Within LAK on r2SCAN geometries, an O atom (neighbours Ga at 1.82 Å (which has 4 O), Zn at 1.92 Å (4 O), In at 2.06 Å (6 O); 2.37 Å from the defect) at interstitial H (charge 0; as H on metal; nearest metals Zn at 1.7 Å, Ga at 2.4 Å, Zn at 2.5 Å, Ga at 2.8 Å and In at 3.0 Å) in a-InGaZnO4 cooled at a rate of 270 × 10¹² K/s (remark: a learned potential made the glass; the structure isn't a minimum in HSE06; this form is never the stable one in HSE06) is found to have an integrated s spin density within the atom's PAW sphere of 0.005 electrons and a spin-up minus spin-down p occupancy of the atom's PAW sphere of 0.146 electrons.